Calculated properties

SiGe (Amm2), +4.5% shear strain between [100] and [001] by PET-MAD-S 1.6 (machine-learned potential) → minimum optical phonon frequency ω$_{min}$ at the Γ point (imaginary modes negative) 78.29 cm⁻¹
Ba$_{2}$GaAl (R3m, rhombohedral) by HISS → minimum optical phonon frequency ω$_{min}$ at the Γ point (imaginary modes negative) 55.39 cm⁻¹
Ge$_{5}$C$_{3}$ (Cm, monoclinic) by HSE → minimum optical phonon frequency ω$_{min}$ at the Γ point (imaginary modes negative) 82.78 cm⁻¹
GeSi$_{6}$C$_{7}$ (R3m, rhombohedral) by GGA-PBEsol → minimum optical phonon frequency ω$_{min}$ at the Γ point (imaginary modes negative) 104.4 cm⁻¹, orientationally averaged electronic relative permittivity ε$_{r}$,∞ 7.285, average κ$_{L}$ at 300 K 215.8 W/m-K, lattice thermal conductivity perpendicular to the c axis at 300 K 270.8 W/m-K, c-axis lattice thermal conductivity at 300 K 105.8 W/m-K, directionally averaged lattice thermal conductivity at 300 K without isotope scattering 271.7 W/m-K
Sr$_{2}$ZnCd$_{3}$Al$_{2}$Si$_{2}$ (C2, monoclinic) by PET-OMat-S (machine-learned potential) → minimum optical phonon frequency ω$_{min}$ at the Γ point (imaginary modes negative) 65.78 cm⁻¹
GaCl$_{2}$I (C2/m, monoclinic), at p = 4.5 GPa by r2SCAN+D3(BJ) → minimum optical phonon frequency ω$_{min}$ at the Γ point (imaginary modes negative) 10.85 cm⁻¹
MgCu (P4/mmm, tetragonal), keeping the MgNi lattice by HSE → minimum optical phonon frequency ω$_{min}$ at the Γ point (imaginary modes negative) 278.1 cm⁻¹
beta-antimony tetroxide (C2/c, monoclinic) by GGA-PBEsol → minimum optical phonon frequency ω$_{min}$ at the Γ point (imaginary modes negative) 82.42 cm⁻¹, average κ$_{L}$ at 300 K 8.501 W/m-K, directionally averaged lattice thermal conductivity at 300 K without isotope scattering 8.526 W/m-K
LaPd$_{2}$Sb (R-3m, rhombohedral) by GGA-PBEsol → minimum optical phonon frequency ω$_{min}$ at the Γ point (imaginary modes negative) 43.20 cm⁻¹, phonon contribution to the basal-plane electrical resistivity at 300 K 22.18 μΩ-cm, e-ph resistivity at 300 K (I ∥ c) 54.52 μΩ-cm, e-ph coupling constant 0.476, mean free path of electrons at 300 K 6.379 nm
ZrSb$_{2}$O$_{6}$F$_{2}$ (P-3m1, trigonal) by SevenNet-0+D3(BJ) (machine-learned potential) → minimum optical phonon frequency ω$_{min}$ at the Γ point (imaginary modes negative) -28.68 cm⁻¹
Pd$_{4}$AuIn (C2/m, monoclinic), at p = 12 GPa by PET-MAD-S 1.6 (machine-learned potential) → minimum optical phonon frequency ω$_{min}$ at the Γ point (imaginary modes negative) 108.2 cm⁻¹
normal spinel magnesium aluminate, +2% strain along the [110] axis, no transverse cell relaxation by r²SCAN → minimum optical phonon frequency ω$_{min}$ at the Γ point (imaginary modes negative) 260.9 cm⁻¹, orientationally averaged electronic relative permittivity ε$_{r}$,∞ 2.917, mean long-wavelength refractive index 1.708; vs observed: unstrained MgAl2O4 (Fd-3m): electronic permittivity = 3 (from n squared); unstrained MgAl2O4 (spinel, Fd-3m): refractive index = 1.717 (at 589 nm, natural)
MgZn5Te6 (Pmm2) by r²SCAN → minimum optical phonon frequency ω$_{min}$ at the Γ point (imaginary modes negative) 35.88 cm⁻¹, average κ$_{L}$ at 300 K 13.18 W/m-K, directionally averaged lattice thermal conductivity at 300 K without isotope scattering 13.59 W/m-K
MgHfF6 (R-3), on the lattice of MgTiF6 by PET-MAD-S 1.6 (machine-learned potential) → minimum optical phonon frequency ω$_{min}$ at the Γ point (imaginary modes negative) 108.9 cm⁻¹
L12 TaRh$_{3}$, uniaxial strain ε = -1.2% along [001] by PET-OMAD-S (machine-learned potential) → minimum optical phonon frequency ω$_{min}$ at the Γ point (imaginary modes negative) 133.8 cm⁻¹
RbKLi2Se2 (P4mm), -1.5% biaxial strain in the (110) plane by r2SCAN+D3(BJ) → minimum optical phonon frequency ω$_{min}$ at the Γ point (imaginary modes negative) 79.72 cm⁻¹, orientationally averaged electronic relative permittivity ε$_{r}$,∞ 3.782, mean long-wavelength refractive index 1.945
Rb2CaCl2I2 (I4/mmm), at 6 GPa by GGA-PBEsol → minimum optical phonon frequency ω$_{min}$ at the Γ point (imaginary modes negative) 39.35 cm⁻¹, orientationally averaged electronic relative permittivity ε$_{r}$,∞ 3.518, mean long-wavelength refractive index 1.876, birefringence Δn (n$_{e}$ − n$_{o}$) 0.061
AgCu$_{2}$Ga (P4/mmm, tetragonal) by r²SCAN (remark: doubtful: differences from other cells or methods may come from unequal k-meshes, smearings or other settings) → minimum optical phonon frequency ω$_{min}$ at the Γ point (imaginary modes negative) 78.77 cm⁻¹
Mn$_{3}$Pd$_{2}$ (P4/mmm, tetragonal) by PET-OMat-S (machine-learned potential) (remark: not the ground state) → minimum optical phonon frequency ω$_{min}$ at the Γ point (imaginary modes negative) 54.84 cm⁻¹
MnOsAl (P4/nmm, tetragonal), uniaxial strain ε = -2% along [100] by GGA-PBEsol → minimum optical phonon frequency ω$_{min}$ at the Γ point (imaginary modes negative) 65.99 cm⁻¹
Ta5Nb (Cmmm) by r²SCAN → minimum optical phonon frequency ω$_{min}$ at the Γ point (imaginary modes negative) 79.26 cm⁻¹
ringwoodite (magnesium orthosilicate) by r2SCAN+D4 → minimum optical phonon frequency ω$_{min}$ at the Γ point (imaginary modes negative) 212.1 cm⁻¹, orientationally averaged electronic relative permittivity ε$_{r}$,∞ 2.898, mean long-wavelength refractive index 1.702, birefringence Δn (n$_{e}$ − n$_{o}$) 0.000; vs observed: Mg2SiO4 (forsterite, Pnma): size of the birefringence = 0.035 (at 589 nm, gamma minus alpha); Mg2SiO4 (olivine): refractive index = 1.651 (at 589 nm, mean index)
chalcopyrite-type zinc tin antimonide, +2.4% biaxial strain parallel to (001) by PET-OMAD-S (machine-learned potential) → minimum optical phonon frequency ω$_{min}$ at the Γ point (imaginary modes negative) 43.07 cm⁻¹
MoGeSi (Cmmm, orthorhombic) by GGA-PBEsol → minimum optical phonon frequency ω$_{min}$ at the Γ point (imaginary modes negative) 162.1 cm⁻¹, e-ph coupling constant 0.103, mean free path of electrons at 300 K 28.59 nm